Calculated properties

- (-111) HfF4, reaction Hf(C2H5)* + 3 F* → Hf vacancy + HfF3(C2H5)(g) at a top Hf atom (originally bonded to 6 F), 1.78 nm² surface cell: r2SCAN+rVV10 (remark: not checked against measurements) ΔE_des of the etch product 2.95 eV
- bare (111)-oriented Ir, band of the bend of CH bonded to two C, Ir and Pt (mixed with the C-C stretch of CH bonded to two C and Pt; C-C stretch of CH2 bonded to C and Ir; the 3rd highest in wavenumber of 5 such; one mode per cell) at the reacting site after the step Pt(MeCp)Me3 → C9H15Pt* + H* (Pt(MeCp)Me3 dissociates at a C-H bond of the ring's methyl), cell area 1.0 nm²: r2SCAN+rVV10 (remark: such values missed their lab check in r2SCAN+rVV10; the product may have lower forms) harmonic vibrational frequency 1195 cm-1
- reaction Ru(Me-amd)2(CO)2* → Ru(Me-amd)(CO)2* + Me-amd* on Ru(10-15) precovered with 5.9 NH per nm², 1.69 nm² cell, Me-amd: N,N'-dimethylacetamidinate: harmonic transition-state theory on RPBE//rev-vdW-DF2 (remark: the layer rearranges into a higher form than its reference, and a lower one may exist; the search may have missed a lower arrangement of the layer; may be too fast, as any rise to the separated fragments isn't counted) log10(reaction probability per collision from the gas) at 300 °C, site blocking by the layer ignored -26.0
- cubic SrTiO3 (Pm-3m) doped with Si on 6.25% of the Ti sites (1.0×10²¹ cm⁻³), neutral dopants in a periodic supercell, undoped r2SCAN lattice parameters, without SOC: LAK on r2SCAN geometries (remark: not checked against measurements) relative conduction band velocity at E_F assuming one electron per dopant (doped over undoped, with the dopant-array band-folding correction) 0.97, spectral weight of the unfolded conduction band at the hypothetical E_F for n = N_dopant 86 %, contribution of silicon orbitals to the conduction band at the hypothetical Fermi surface for one electron per dopant 0.1 %, projection of the pristine host conduction band onto the atom the dopant replaces, at the Fermi energy assuming one electron per dopant 6.1 %
- the aqueous cleavage of the Si-O bond of Si(OH)3-OH by OH⁻, 1 further explicit water, etchant at 1 mol/L, associative path: ωB97M-V/SMD//B3LYP-D4 (remark: this method missed its lab check; the change with temperature is unreliable; with so few waters the barrier may be far off) activation free energy at 80 °C (largest rise from the reactants or any earlier minimum) 48.9 kJ mol⁻¹, log10 k (Eyring, per bond, k in s⁻¹, 80 °C, 1 M etchant) 5.6
- alpha-TeO2 (P4_12_12), Sr_Te defect: r2SCAN with HSE06 band edges (remark: a further charge may be stable; a charge may not be stable) most positive stable charge 0.00 e, q_min (lowest stable charge state) -2 e
- (10-10) face of α-quartz SiO2 carrying 7.6 vicinal silanol groups per nm², etch step (*O)Si(OH)3 + H2O(g) → *OH + Si(OH)4(g) (H2O breaking the last Si-O back bond, with a neighbouring group of the surface as the proton's relay; once the site has reacted with 2 H2O), 1.31 nm² surface cell: HSE06-D3(BJ)//r2SCAN+rVV10 computed energy gap E_g of the thin slab with its surface states prior to the reaction 7.48 eV, vacuum-referenced highest occupied eigenvalue of the slab prior to the step -8.95 eV, slab conduction band minimum (CBM) including surface states, relative to vacuum, before reaction -1.46 eV, computed band gap of the thin slab at the transition state, including surface states 6.68 eV, computed band gap E_g of the thin slab after reaction (surface states included, any gas-phase product removed) 7.42 eV, vacuum-aligned highest occupied level of the product slab, free of gaseous products -9.48 eV
- c-Si, (Bi_Si + V_Si) complex, charge 0, spin 1/2, about Cs symmetry, nucleus: Si with 4 Si at 2.36 Å, 3.84 Å from the atom with the most spin, mean of 2 alike: r2SCAN on HSE06 geometries (remark: the ground state is unsure; may be spin-contaminated) atomic spin population (Voronoi partitioning) 0.033 electrons
- elementary step CoH(PF3)4* → CoH(PF3)3* + PF3* on CoSi(100) (Co/Si termination) precovered with 10.2 H per nm², surface cell area 1.56 nm²: RPBE//rev-vdW-DF2 (remark: only an estimate, as no saddle converged) energy of the activated complex relative to the reactant in the gas phase 3.70 eV
- wurtzite GaN (P63mc), Cd on Ga's site next to a vacancy of Ga, net spin 2 μB at charge 0 and 3 μB at charge -1, in a metastable form at charge 0: HISS (remark: the same atoms are lower as another defect; may be a broken-symmetry spin state; the spin is unsure) ΔQ (0/-1) 1.88 amu^½ Å, maximum atomic displacement between charge states 0 and -1 0.15 Å
- orthorhombic hafnium oxide (HfO2) (Pca2_1), (Ti_Hf + Zr_Hf) complex, charge -2, spin 1, about C1 symmetry, nucleus: Ti with 7 O at 2.15 to 2.40 Å, part of the defect and with the most spin: DD-PBE0 on HSE06 geometries (remark: transition-metal guests' couplings missed their lab check; the electron may be partly the host's own; the orbital term is left out, and may be large) ⁴⁷Ti anisotropic hyperfine coupling b (A∥ = a + 2b) -1.87 MHz
- 2H-AlN, (Ca_Al + Li_Al) complex, charge -2, spin 1/2, about Cs symmetry, nucleus: Al with 4 N at 1.83 to 1.90 Å, 1.83 Å from the atom with the most spin, mean of 2 alike: HSE06 ²⁷Al C_Q -4.36 MHz, EFG asymmetry (V_xx − V_yy)/V_zz 0.86, atomic spin population (Voronoi partitioning) 0.000 electrons, site-projected net spin of s character (PAW sphere) -0.003 electrons, local p-channel spin population (PAW-sphere projection) -0.006 electrons, d-projected spin magnetization within the atom's PAW sphere 0.005 electrons
- layered hexagonal (held flat) AlN with Mg on 6.25% of the cation sites and compensating vacancies on 2.08% of the N sites, stress-free, one quasi-random Al45Mg3N47 cell: r2SCAN+rVV10 (remark: not checked against measurements) cell parameter a 3.316 Å, lattice constant c 4.132 Å
- interstitial O near the interfaces of the ZrO2/SiO2/Si(001) structure, 0.2 Å into the amorphous SiO2 from interface 3, the second interface of SiO2 with ZrO2, bonded to 1 O + 2 Zr at charge 0, bonded to 2 Zr at charge -2: HSE06 (remark: one site in one model; one charge is only metastable; the defect moves or rebonds away from this site; not converged with the cell's size; its depth differs with its charge; this method missed its lab check; includes rebonding) ΔQ (0/-1) 6.9 amu^½ Å
- Zn on Si's site near the interface of pseudomorphic Si0.75Ge0.25 on Si(001), 2.0 Å into the Si from interface 1, Si coordination 4: HSE06 (remark: one site in one model; shallow levels aren't counted) charge state with minimum formation energy at the Si0.75Ge0.25 VBM 0.00 e, stable charge state for the Fermi level at the Si0.75Ge0.25 conduction band minimum -2 e
- hexagonal tantalum nitride (Ta5N6) (P6_3/mcm), interstitial H (H_i) diffusion, slowest axis, which lies in the (001) plane, without tunneling correction: PBEsol + harmonic transition-state theory on rescaled r2SCAN geometries and vibrations (remark: not checked against measurements; the real crystal is probably full of vacancies, unlike this ideal one; most of the impurity would be trapped at vacancies, so a measured diffusivity would be lower) log₁₀[D(100 °C)/(m² s⁻¹)] -40.7, log₁₀[D(400 °C)/(m² s⁻¹)] -25.1, log₁₀[D(800 °C)/(m² s⁻¹)] -17.9, Arrhenius activation energy E_a of diffusion at 400 °C 2.59 eV, common logarithm of the diffusion frequency factor D₀ in m²/s at 400 °C -5.7
- non-crystalline In–Ga–Zn oxide with [In]:[Ga]:[Zn] = 2:1:3, In atom (bonded to 5 O; 3.26 Å from the defect) at interstitial H (charge -1; as a hydroxyl; nearest metals Zn at 2.4 Å, Ga at 2.4 Å, In at 2.6 Å, In at 2.8 Å and Zn at 3.0 Å): r²SCAN (remark: such values missed their lab check, which had only other elements; a learned potential made the glass; metals trap two of the electrons, and in HSE06 such forms are almost never as stable as charge +1) ¹¹⁵In NMR quadrupolar coupling parameter C_Q 309 MHz, electric-field-gradient (EFG) asymmetry η 0.67
- dissociation of adsorbed CH2CH into adsorbed CH2C and H on Rh(100): optB88-vdW//rev-vdW-DF2 (remark: the same calculation in rev-vdW-DF2 missed its lab check) activation energy from the adsorbed reactant 0.48 eV
- one F atom replacing one O atom in amorphous In-Ga-Zn oxide (In:Ga:Zn atomic ratio 1:3:6), O site, pre-defect nearest-neighbor distances 1.92 Å (Zn), 1.97 Å (Zn), 2.03 Å (Ga), 2.23 Å (In): HSE06 (remark: a learned potential made the glass; not checked against measurements; one site in one model; one of its charges may have a lower form; the ion has left its site, so it's more like an interstitial near a neutral vacancy; a lower form of another sort isn't counted) (+1/−1) level's depth below the conduction band minimum -0.40 eV
- cubic magnesium oxide (MgO) (Fm-3m), Ni_Mg defect, charge +1, spin 1/2, about D4h symmetry, nucleus: Mg with 6 O at 2.07 to 2.31 Å, 4.25 Å from the atom with the most spin, mean of 4 alike: HSE06 (remark: the isotropic part lacks core polarization) smallest-magnitude principal value of the ²⁵Mg hyperfine tensor -0.47 MHz, intermediate-magnitude principal value of the ²⁵Mg hyperfine tensor -0.47 MHz, ²⁵Mg principal hyperfine coupling constant of largest magnitude -0.64 MHz
- monoclinic ZrO2, Rh_Zr defect, charge -3, atom: Zr with 7 O at 2.07 to 2.32 Å and 1 Rh at 2.72 Å, 2.7 Å from the defect: PBEsol ΔSCF on r2SCAN geometries (remark: such values missed their lab check, which had only other elements) ΔBE(Zr 3d) vs. defect-free bulk -0.99 eV
- rearranged form of bare β-Si3N4(0001), one impact of a neutral 25 eV Ar atom, incident along the normal, on a line that passes 1.78 Å from N 0.8 Å below the top and 0.46 Å from Si 1.9 Å below the top, slab at 0 K, at the moment of the greatest force on the projectile: HSE06 on r2SCAN geometries (remark: not checked against measurements; one trajectory, not a mean) potential energy U, with U = 0 for the slab at rest and the projectile infinitely far away 14.27 eV
- the third intermediate in the aqueous cleavage of the Si-N bond of Si(NH2)2-NH in the ring Si(NH2)2NH(SiH2NH)3 (a cluster model of silicon nitride) by HF with H3O⁺, 3 further explicit waters, etchant at 1 mol/L, its parts already together, associative path; at this point: adduct: ωB97M-V/SMD//B3LYP-D4 Wiberg bond order between the central Si and the leaving N 0.56, IAO net charge q(Si) of the central atom 1.75 e, partial charge on the leaving nitrogen from intrinsic atomic orbital analysis -0.98 e, Wiberg index of the Si–O bond just formed 0.78
- wurtzite GaN with Mg on 8.33% of the cation sites and Ta on 4.17% of the cation sites, stress-free, one quasi-random Ga42Mg4Ta2N48 cell, uniform polarization reversal through the layered hexagonal structure: r2SCAN+rVV10 (remark: this method missed its lab check; real films switch at far lower fields) homogeneous-switching coercive field from the path's steepest slope, forward 34.2 MV/cm, backward intrinsic coercive field (maximum-slope estimate from the switching path) 35.2 MV/cm
- clean β-Ga2O3 (010) surface after reconstruction, recoil ejection of O from the surface, O sitting 1.53 Å below the top atom, 3-fold coordinated to substrate Ga, kicked straight out along the normal, lateral cell area 1.37 nm², 0 K: r2SCAN molecular dynamics (remark: not checked against measurements; it probably has to squeeze past another atom) recoil ejection threshold 8.43 eV, ratio of the recoil energy threshold to the removal energy with atoms held fixed 1.18
- B-Nb2O5 (C2/c), Sr_Nb defect: r2SCAN with HSE06 band edges (remark: the host's gap is unsure; the carriers probably lie mostly on the host's atoms) (+3/+1) level relative to the valence band maximum 1.11 eV, (+3/+1) level's depth below the conduction band minimum 2.95 eV, (−1/−3) level relative to the valence band maximum 1.90 eV, (−1/−3) level's depth below the conduction band minimum 2.16 eV
- uncovered Mo(110) substrate, one impact of a neutral 50 eV Ar atom, arriving at 90° to the surface plane, directed at a point 0.1 Å from the center of the broadest gap among the uppermost atoms, line of approach 1.56 and 1.72 Å from two top molybdenum atoms, target at 0 K, depths beneath the host's outermost atom, negative toward the vacuum: r2SCAN molecular dynamics (remark: one trajectory, not a mean) distance from the impinging particle to its closest neighbor after 27.9 fs of simulation time 1.73 Å, distance from the impinging particle to its closest neighbor after 34.1 fs of simulation time 1.64 Å, distance from the impinging particle to its closest neighbor after 38.5 fs of simulation time 1.47 Å, distance from the impinging particle to its closest neighbor after 66.8 fs of simulation time 2.20 Å, distance from the impinging particle to its closest neighbor after 123.9 fs of simulation time 2.82 Å, distance from the impinging particle to its closest neighbor after 158.3 fs of simulation time 3.34 Å
- 1H-MoS2 monolayer (free-standing) with two nearest-possible S vacancies on opposite faces, plus one Se atom: rev-vdW-DF2 on r2SCAN+rVV10 geometries (remark: r2SCAN+rVV10 missed the one such barrier measured; bonds of the sheet break open; only between two bound sites, not for getting free; assumes that the spin changes freely; partly strain, at r2SCAN+rVV10's lattice constant) sheet-crossing barrier E_b referenced to the landing site 3.76 eV
- [Ni(NH3)4(H2O)2]³⁺(aq), oct., spin mult. 2: B3LYP-D4/C-PCM with no outer waters bond length r(O-H) at the H bearing the most positive charge 0.972 Å, zero-point vibrational energy 551.7 kJ mol⁻¹, number of atoms directly bonded to the nickel atom 6
- (Y, W) co-doped monoclinic ZrO2 (P21/c) with 6.25% Y and 3.12% W on the cation sites, relaxed lattice parameters and positions (zero stress), one Zr29Y2WO64 SQS, no configurational averaging: HSE06 on r2SCAN+rVV10 geometries (remark: not checked against measurements) energy difference from the polar Pca2_1 phase, E − E(Pca2_1) -53.1 meV per formula unit
- rutile TiO2, Os_Ti defect, charge +2, spin 1, about C2h symmetry, nucleus: Os with 6 O at 1.87 to 1.95 Å, part of the defect and with the most spin: DD-PBE0 on HSE06 geometries atomic spin population (Voronoi partitioning) 1.263 electrons
- Ta(110) (clean surface), ordered monolayer of the carboxylic acid C12H25NO2 (R-COOH → RCOO* + ½ H2, R = 11-aminoundecyl), coverage 3.72 molecules nm⁻², 2 per surface cell: rev-vdW-DF2 (remark: this kind of calculation missed its lab check; a carboxylate has bent over, and binds through its carbon too) z_max(molecules) − z_max(uncoated surface), excluding H atoms 11.8 Å